| Compound | Space group | Method | DOS within ~0.2 eV of EF [states/eV per atom] | Isotropic shear modulus μ (Hill approximation) [GPa] | VRH Young's modulus [GPa] | Elastic stiffness coefficient c11 [GPa] | Elastic stiffness coefficient c12 [GPa] | Elastic stiffness coefficient c13 [GPa] |
|---|---|---|---|---|---|---|---|---|
| BaAl2Cd2 | I4/mmm | PBEsol | 0.421 | 22.68 | 59.02 | 84.39 | 16.80 | 42.60 |